Formula	Symmetry	Functional	Result
monoclinic Pd8Si2Se	C2/m, No. 12	r²SCAN	Pd 4d orbital occupancy per atom 9.3; occupied Pd 4d band centre relative to EF -3.12 eV; Si 3p orbital occupancy per atom 2.6; occupied Si 3p band centre relative to EF -4.76 eV; Se 4p orbital occupancy per atom 4.3; occupied Se 4p band centre relative to EF -5.00 eV
monoclinic Al3Cr4Nb2C3	C2/c, No. 15	r²SCAN	C 2p orbital occupancy per atom 3.2; occupied C 2p band centre relative to EF -4.86 eV